Calculated properties

Calculations on the Sr13Al6Si8O(100) surface (C2/m) (terminated by 2 Sr over Sr) with DFT-r2SCAN yield an outward displacement of the outermost Sr atoms relative to the slab centre of -0.04 angstrom.
Calculations on the (131) surface of Sc2Se2S (C2/m) (ending in S over Sc4Se4, from the bulk band edges) with DFT-r2SCAN yield an electron affinity χ of 4.48 eV.
With r²SCAN+rVV10, we obtain for a self-trapped hole (STH) in calcium aluminum antimonide Ca5Al2Sb6 (Pbam) (remark: no self-trapped carrier was found) an energy gain of the trapped state over the delocalized state of 0.00 eV.
With DFT-r2SCAN, we obtain for the zinc sulfide(10-10) surface (P3m1) (terminated by Zn2S2 (out of Zn3S3) over Zn3S3, from the bulk band edges) an electron affinity χ of 3.63 eV. As measured, ZnS (cubic, F-43m) has an electron affinity of 3.9 eV (298 K).
Calculations on nitrogen replacing oxygen in M-terbium tantalate (8f site, fractional coordinates 0.24, 0.47, 0.21) with r²SCAN with HSE06 band edges yield a N_unpaired (q = +3) of 0.00, a N_unpaired (q = +2) of 1, a N_unpaired (q = +1) of 0.00, a N_unpaired (q = 0) of 1 and a N_unpaired (q = -1) of 0.00.
Calculations on the (103) surface of YCoNiSi2 (I-4m2) (ending in Co over Si) with DFT-r2SCAN yield a vacuum work function of 4.01 eV.
Calculations on the (110) surface of Cd2SnGeP4 (I-4) (ending in CdGeP2 over P, from the bulk band edges) with DFT-r2SCAN yield an electron affinity χ of 4.43 eV.
With r²SCAN+rVV10, we obtain for the Sr3Se2S(10-11) surface (P-3m1) (terminated by a half layer of Sr over Se, Sr and S) a surface energy per unit area of 0.80 J m-2.